When a neutral H vacancy (site 3 of 4) in H8CdCuO4Cl4 (P-1) (36-atom cell, from the pure elements) is calculated with MACE-MPA-0 (machine-learned potential), the ΔE$_{f}$ is 2.4 eV.
We ran SevenNet-0 (machine-learned potential) on neutral O$_{\mathrm{i}}$ in In$_{2}$MgSe$_{4}$ (No. 111) (28-site supercell, all Δμ = 0 relative to the elemental phases) and found that its ΔE$_{f}$ is -0.6 eV.
When neutral Te$_{\mathrm{Cu}}$ in Co$_{2}$CuTe$_{4}$ (No. 141) (28-site supercell, all Δμ = 0 relative to the elemental phases) is calculated with r2SCAN+rVV10, the ΔE$_{f}$ is 2.9 eV.
We ran PET-MAD-S 1.6 (machine-learned potential) on neutral Hf$_{\mathrm{Ta}}$ in TaZr$_{2}$HfN$_{4}$ (No. 187) (32-site supercell, all Δμ = 0 relative to the elemental phases) and found that its ΔE$_{f}$ is -1.3 eV.
We ran HSE06 on neutral V$_{\mathrm{C}}$ (next to 3 Mo and 3 Nb) in Mo$_{2}$NbTaC$_{2}$ (No. 156) (24-site supercell, all Δμ = 0 relative to the elemental phases) (remark: doubtful: it includes the strain energy of another functional's geometry) and found that its ΔE$_{f}$ is 2.7 eV.
We ran PET-OMAD-S (machine-learned potential) on neutral Se$_{\mathrm{i}}$ in W$_{3}$TaSSe$_{7}$ (No. 6) (24-site supercell, all Δμ = 0 relative to the elemental phases) (remark: doubtful: it includes the strain energy of another functional's geometry) and found that its ΔE$_{f}$ is 2.4 eV.
When a neutral Co vacancy in NbCoAl5 (P4/mmm) (28-atom cell, from the pure elements) is calculated with HSE06 (remark: doubtful: it includes the strain energy of another functional's geometry), the ΔE$_{f}$ is 1.6 eV.
When neutral Sn$_{\mathrm{Pd}}$ (12-fold site) in SnPd$_{5}$Ge (No. 123) (28-site supercell, all Δμ = 0 relative to the elemental phases) is calculated with r²SCAN, the ΔE$_{f}$ is 1.7 eV.
When a neutral Ag vacancy (site 3 of 3) in PtAg5 (P4/mmm) (24-atom cell, Pt-rich) is calculated with r2SCAN+D3(BJ)-ATM, the ΔE$_{f}$ is 1.2 eV.
When neutral H$_{\mathrm{i}}$ in Co$_{5}$Se$_{8}$ (No. 119) (26-atom supercell, Se-rich conditions) is calculated with LDA (remark: doubtful: it includes the strain energy of another functional's geometry), the ΔE$_{f}$ is -0.2 eV.
When neutral Sn$_{\mathrm{Hf}}$ (6-fold site) in SnHf$_{3}$N$_{2}$ (No. 194) (36-site supercell, all Δμ = 0 relative to the elemental phases) is calculated with PBEsol, the ΔE$_{f}$ is 6.7 eV.
We ran PBEsol on the neutral N<sub>i</sub> defect in In<sub>4</sub>GaAlN<sub>6</sub> (P3, #143) (36-atom supercell, referenced to the pure elements) and found that its ΔE$_{f}$ is 3.1 eV.
When neutral V$_{\mathrm{Ga}}$ (site 2 of 4) in Ga$_{4}$In$_{2}$P$_{5}$Sb (No. 8) (36-site supercell, all Δμ = 0 relative to the elemental phases) is calculated with r²SCAN (remark: doubtful: it includes the strain energy of another functional's geometry), the ΔE$_{f}$ is 4.5 eV.
We ran PBEsol on neutral P$_{\mathrm{Ga}}$ in Al$_{4}$Ga$_{3}$P$_{7}$ (No. 146) (28-site supercell, all Δμ = 0 relative to the elemental phases) and found that its ΔE$_{f}$ is 2.6 eV.
When neutral V$_{\mathrm{C}}$ (next to 6 Hf) in TiHf$_{3}$C$_{2}$N$_{2}$ (No. 123) (32-site supercell, all Δμ = 0 relative to the elemental phases) is calculated with PET-OMat-S (machine-learned potential), the ΔE$_{f}$ is 2.1 eV.
We ran r2SCAN+SOC on neutral V$_{\mathrm{Nb}}$ (site 2 of 3) in Nb$_{10}$Si$_{7}$ (No. 162) (34-atom supercell, Nb-rich conditions) and found that its ΔE$_{f}$ is 2.4 eV.
We ran MACE-MPA-0 (machine-learned potential) on a neutral Pd-on-Ir antisite in Y3Ir2Pd (Cmmm) (24-atom cell, from the pure elements) and found that its ΔE$_{f}$ is -0.3 eV.
When neutral V$_{\mathrm{Al}}$ in AlInCu$_{2}$S$_{2}$Se$_{2}$ (No. 5) (32-site supercell, all Δμ = 0 relative to the elemental phases) is calculated with r²SCAN, the ΔE$_{f}$ is 3.8 eV.
We ran PET-MAD-S 1.6 (machine-learned potential) on neutral V$_{\mathrm{Se}}$ (site 3 of 6) in TiZrSe$_{3}$Te (No. 6) (24-site supercell, all Δμ = 0 relative to the elemental phases) (remark: doubtful: it includes the strain energy of another functional's geometry) and found that its ΔE$_{f}$ is 3.1 eV.
When a neutral Pd vacancy (next to 9 Au and 3 Pd) in Pd3Au4 (Immm) (35-atom cell, Au-rich) is calculated with PBEsol, the ΔE$_{f}$ is 0.8 eV.
When neutral Ge$_{\mathrm{Ca}}$ in Ca$_{6}$GeO$_{8}$ (No. 225) (30-site supercell, all Δμ = 0 relative to the elemental phases) is calculated with r2SCAN+D3(BJ)-ATM, the ΔE$_{f}$ is 5.1 eV.
We ran PBEsol on a neutral Fe-on-Ti antisite in Ti2FeRh5B2 (P4/mbm) (40-atom cell, from the pure elements) and found that its ΔE$_{f}$ is 2.2 eV.
We ran PBEsol on a neutral As-on-Sb antisite (site 3 of 5) in In2Al6As3Sb5 (R3m) (48-atom cell, from the pure elements) and found that its ΔE$_{f}$ is -0.5 eV.
We ran HSE06 on neutral V$_{\mathrm{As}}$ (site 2 of 2) in Hf$_{2}$YCa$_{3}$As$_{6}$ (No. 12) (36-site supercell, all Δμ = 0 relative to the elemental phases) (remark: doubtful: it includes the strain energy of another functional's geometry) and found that its ΔE$_{f}$ is 1.4 eV.